Computed values

compound; space group; functional; remark; formation energy [eV per atom]
CrCuPd6; P4/mmm; MACE-MPA-0 (machine-learned potential); not the ground state; -0.1
CsNa2AsSe4; I-42m; r2SCAN; -; -0.9
ZrTi2Se6; C2/m; rev-vdW-DF2; -; -1.2
Pt3CuNi4; Pmm2; PBEsol; -; 0.0
Ti6NiPt; Pm-3; LDA; -; -0.5
ordered Ge0.9Si0.1; I-4; PET-OMAD-S (machine-learned potential); -; 0.0
YScSb; P4/nmm; PET-MAD-S 1.6 (machine-learned potential); -; -1.0
AuSb3O6; P2/m; PBEsol; doubtful; -1.0
SnSi2; I4/mmm; PET-MAD-S 1.6 (machine-learned potential); -; 0.6
Y3AgO; P4/mbm; AM05; doubtful: it includes the strain energy of another functional's geometry; -1.3
Rb3PoF; Pm-3m; HSE06; -; -1.7
Rh3Te2; R32; r2SCAN; -; -0.2
SnW3Se5Te3; P3m1; PET-OMat-S (machine-learned potential); doubtful: it includes the strain energy of another functional's geometry; -0.1
LaLuTa2N4O2; Fmm2; vdW-DF-cx; doubtful: it includes the strain energy of another functional's geometry; -2.2
RbTmO2; R-3m; OFR2; -; -2.6
FeMn2Pt3; P3m1; HSE06; not the ground state; -0.3
LiZn2GaO4; I-42m; PBEsol; -; -1.8
Ca3FeN3; Cmcm; r2SCAN; doubtful: it includes the strain energy of another functional's geometry; -0.9
Sr4Pb3O10; I4/mmm; WC; doubtful: it includes the strain energy of another functional's geometry; -1.8
SnHg3Se2Te2; Cmm2; HSE06; doubtful: it includes the strain energy of another functional's geometry; -0.2
ZrMo3; Immm; MACE-MPA-0 (machine-learned potential); -; 0.0
C6H2F4; P2_1/c; r2SCAN+D3(BJ); -; -0.7
HfMoNb; P4/nmm; r2SCAN; -; -0.1
BaMg6Li2Au2; Amm2; PET-OMAD-S (machine-learned potential); -; -0.3